Simulation summary

formula  symmetry  case  method  remark  calculated band gap [eV]  experiment
Ba₃CdN₂O  P4/mmm  -  hybrid DFT (HSE06)  -  1.19  -
RbTlIn₂Cl₄  P2/m  +3.6% equibiaxial strain in (010), other strain components zero  DD-RSH-CAM  -  4.06  -
In5As4Sb  I-4m2  -  TASK  -  0.32  -
Mg2LaNbO6  R3  -  hybrid DFT (HSE06)  -  5.19  -
YRuSi  P4/nmm  -  vdW-DF-cx  -  0.00  -
γ-MoC  P-6m2  +2% biaxial strain in the (10-10) plane  sX-LDA  -  0.00  unstrained MoC (NaCl type, Fm-3m): band gap = 0 eV (a metal, no gap)
K₂H₆GeO₆  R-3  constrained to the K₂H₆PbO₆ lattice  DFT (PBEsol)  doubtful: it relaxed to a cell whose proportions differ from the given one's by over 8%  3.88  -
TiPtS2Se2  P-3m1  at 1.5 GPa  DFT-LDA  -  0.00  -